Computed values

According to r2SCAN, the Ti-Mn-Co compound Ti3MnCo2 (P4/mmm, no. 123) has a real part of the dielectric constant at a wavelength of 633 nm of 14 and an ε2 at 633 nm of 26.